DFT results

Compound & Space group & experiment & Theory & Result \\
\hline
triclinic C22H36CuN6O12 & P-1 & - & hybrid DFT (HSE06) & calculated minimum direct band gap 3.82 eV \\
monoclinic BaYFe4O7 & P21 & - & hybrid DFT (HSE06) & calculated minimum direct band gap 2.34 eV \\
triclinic NH4Fe(HAsO4)2 & P-1 & - & r2SCAN+U & calculated minimum direct band gap 2.57 eV \\
tetragonal Pb2MnO4 & P-421c & - & hybrid DFT (HSE06) & calculated minimum direct band gap 2.69 eV; calculated band gap including spin-orbit coupling 2.42 eV \\
monoclinic B18H16S2 & P21/c & - & hybrid DFT (HSE06) & calculated minimum direct band gap 5.08 eV; calculated band gap including spin-orbit coupling 5.07 eV \\
trigonal RbCaVBr6 & P312 & - & hybrid DFT (HSE06) & calculated minimum direct band gap 2.75 eV \\
rhombohedral TlScGa2Br6 & R3 & - & hybrid DFT (HSE06) & calculated minimum direct band gap 3.12 eV; calculated band gap including spin-orbit coupling 2.86 eV; calculated minimum vertical band gap in the presence of SOC 3.10 eV \\
KYSeS & R3m & - & r2SCAN+rVV10 & calculated minimum direct band gap 3.13 eV \\
trigonal Gd6MnSi2S14 & P3 & - & hybrid DFT (HSE06) & calculated minimum direct band gap 2.59 eV \\
perovskite-type CuTa2O6 & Pmmm & CuTa2O6 (phase not stated): band gap = 2.4 eV (approximate) & hybrid DFT (HSE06) & calculated minimum direct band gap 3.37 eV; calculated band gap including spin-orbit coupling 3.22 eV \\
Ag2CuF4 & Cmmm & - & hybrid DFT (HSE06) & calculated minimum direct band gap 1.68 eV \\
orthorhombic Gd2W3O12 & Pbcn & - & DFT (r2SCAN) & calculated minimum direct band gap 5.13 eV; calculated band gap including spin-orbit coupling 5.06 eV \\
monoclinic AlSnBrCl4 & C2/m & - & r2SCAN+rVV10 & calculated minimum direct band gap 3.75 eV; calculated band gap including spin-orbit coupling 3.64 eV \\
Sr2NiAsO6 & Fm-3m & - & hybrid DFT (HSE06) & calculated minimum direct band gap 0.45 eV \\
monoclinic CoAmO3 & C2/m & - & hybrid DFT (HSE06) & calculated minimum direct band gap 2.57 eV \\
hexagonal WO3 & P63cm & WO3 (P21/c): smallest direct gap = 3.5 eV (direct optical gap, photoelectrochemical); WO3 (γ, monoclinic I): band gap = 2.6 eV (298 K) & DFT (r2SCAN) & calculated minimum direct band gap 2.40 eV; calculated band gap including spin-orbit coupling 2.25 eV \\
La2CuTiO6 & P21/c & - & hybrid DFT (HSE06) & calculated minimum direct band gap 3.34 eV \\
orthorhombic Ba2CdSe3 & Pnma & - & r2SCAN+rVV10 & calculated minimum direct band gap 2.16 eV \\
tetragonal Cs2IrCl5F & I4mm & - & hybrid DFT (HSE06) & calculated minimum direct band gap 1.55 eV \\
monoclinic C16H12N6O6 & P21/c & - & hybrid DFT (HSE06) & calculated minimum direct band gap 2.32 eV; calculated band gap including spin-orbit coupling 2.26 eV \\
orthorhombic CaCoHf2N4 & Cmcm & - & hybrid DFT (HSE06) & calculated minimum direct band gap 1.36 eV; calculated band gap including spin-orbit coupling 1.02 eV \\
Sr2AlH7 & C2/c & - & hybrid DFT (HSE06) & calculated minimum direct band gap 4.37 eV; calculated band gap including spin-orbit coupling 4.09 eV \\
trigonal RaMg2Sb2 & P-3m1 & - & hybrid DFT (HSE06) & calculated minimum direct band gap 1.91 eV; calculated band gap including spin-orbit coupling 1.19 eV; calculated minimum vertical band gap in the presence of SOC 1.68 eV \\
triclinic Cu2Zn3(SO4)2(OH)6·4H2O & P-1 & - & hybrid DFT (HSE06) & calculated minimum direct band gap 4.56 eV \\
messelite Ca2Fe(PO4)2·2H2O & - & - & hybrid DFT (HSE06) & calculated minimum direct band gap 4.26 eV \\
Sn2(SO4)3 & R-3 & - & hybrid DFT (HSE06) & calculated minimum direct band gap 4.65 eV; calculated band gap including spin-orbit coupling 4.65 eV; calculated minimum vertical band gap in the presence of SOC 4.65 eV \\
monoclinic Ba2SrAs2 & P21/c & - & hybrid DFT (HSE06) & calculated minimum direct band gap 1.96 eV; calculated band gap including spin-orbit coupling 1.90 eV \\
triclinic TlInAs2O7 & P-1 & - & hybrid DFT (HSE06) & calculated minimum direct band gap 4.75 eV; calculated band gap including spin-orbit coupling 4.70 eV; calculated minimum vertical band gap in the presence of SOC 4.73 eV \\
Ba2Sr2CaTi5O15 & Pm & - & hybrid DFT (HSE06) & calculated minimum direct band gap 3.80 eV; calculated band gap including spin-orbit coupling 3.43 eV \\
tetragonal NaNpF4 & I41/amd & - & hybrid DFT (HSE06) & calculated minimum direct band gap 3.50 eV \\
triclinic RbAgBr6 & P-1 & - & hybrid DFT (HSE06) & calculated minimum direct band gap 2.08 eV; calculated band gap including spin-orbit coupling 2.05 eV \\
monoclinic NaCrSnSe4 & Pm & - & hybrid DFT (HSE06) & calculated minimum direct band gap 1.42 eV; calculated band gap including spin-orbit coupling 0.98 eV \\